DFT results

According to MACE-MPA-0 (machine-learned potential), the (100) surface of LaCo2B2 (space group I4/mmm) (5.3 Å slab) has a surface energy of 1.98 J/m².
According to PBEsol, the (100) surface of LaTe2 (space group Pma2) (15.8 Å film) has a surface energy of 0.68 J/m².
At the PET-OMat-S (machine-learned potential) level, the (001) surface of B1 HfN (13.6 Å slab) shows a surface energy of 1.10 J/m².
According to PBEsol, the (100) surface of PbFCl-type SrFBr (8.3 Å slab) has a surface energy of 0.45 J/m².
According to revPBE+D3(BJ), the (010) surface of CuAl2 (space group Cmmm) (5.8 Å slab) (remark: doubtful: it includes the strain energy of another functional's geometry) has a surface energy of 1.95 J/m².
According to LDA, the (11-20) surface of InAlNSb (space group R3m) (7.7 Å slab) has a surface energy of 0.41 J/m².
According to PET-OMat-S (machine-learned potential), the (100) surface of FeNi2 (space group I4/mmm) (6.3 Å slab) has a surface energy of 2.45 J/m².
At the PBEsol level, the (11-20) surface of LiBC (space group P63/mmc) (6.9 Å film) (remark: doubtful: it includes the strain energy of another functional's geometry) shows a surface energy of 3.22 J/m².
According to MEAM (force field), the (11-20) surface of hcp Zr (4.8 Å slab) has a surface energy of 2.54 J/m². When Zr (α (hcp), P63/mmc) is measured, the mean surface energy is 1.9 J/m².
At the PBE level, the (100) surface of Ir3Rh (space group I4/mmm) (3.8 Å slab) (remark: doubtful: it includes the strain energy of another functional's geometry) shows a surface energy of 2.72 J/m².
At the LDA level, the (100) surface of Pb3STe2 (space group I4/mmm) (6.7 Å film) (remark: doubtful: it includes the strain energy of another functional's geometry) shows a surface energy of 0.59 J/m².
According to PBE, the (010) surface of SnS (space group Pnma) (6.0 Å slab) has a surface energy of 0.42 J/m².
According to PBEsol, the (100) surface of FeB-type HfSi (3.4 Å slab) has a surface energy of 2.63 J/m².
At the WC level, the (10-10) surface of wurtzite InAs (7.5 Å slab) (remark: doubtful: it includes the strain energy of another functional's geometry) shows a surface energy of 0.47 J/m². Measurements on InAs (F-43m) find a surface energy of 0.43 J/m² (single crystal, (110) face, indentation).
At the LDA level, the (111) surface of awaruite (Ni3Fe) (8.1 Å slab) (remark: doubtful: it includes the strain energy of another functional's geometry) shows a surface energy of 2.93 J/m².
At the MACE-MPA-0+D3(BJ) (machine-learned potential) level, the (100) surface of α-cristobalite SiO2 (7.6 Å slab) shows a surface energy of 0.77 J/m². As measured, SiO2 (amorphous) has a mean surface energy of 0.26 J/m² (siloxane (Si-O-Si) surface).
At the r2SCAN level, the (100) surface of YTaGa6 (space group I4mm) (6.0 Å slab) (remark: doubtful: it includes the strain energy of another functional's geometry) shows a surface energy of 1.25 J/m².
At the vdW-DF-C09 level, the (100) surface of CaAg (space group Cmcm) (8.2 Å film) shows a surface energy of 1.05 J/m².
At the PBEsol level, the (101) surface of SrCaF4 (space group P4/mmm) (6.5 Å slab) shows a surface energy of 0.37 J/m².
At the PBEsol level, the (001) surface of maslovite (PtBiTe) (13.5 Å slab) (remark: doubtful: it includes the strain energy of another functional's geometry) shows a surface energy of 0.65 J/m².
At the PBEsol level, the (010) surface of Co4HfZrSi4 (space group C2/m) (5.5 Å slab) shows a surface energy of 2.86 J/m².
At the PBEsol+D3 level, the (10-10) surface of wurtzite MgTe (11.9 Å slab) (remark: doubtful: it includes the strain energy of another functional's geometry) shows a surface energy of 0.43 J/m².
At the PW91 level, the (110) surface of chalcopyrite CuGaSe2 (space group I-42d) (5.9 Å film) (remark: doubtful: it includes the strain energy of another functional's geometry) shows a surface energy of 0.40 J/m².
According to PET-OMat-S+D3(BJ) (machine-learned potential), the (11-20) surface of Y3AlN4 (space group R-3m) (6.7 Å slab) has a surface energy of 2.07 J/m².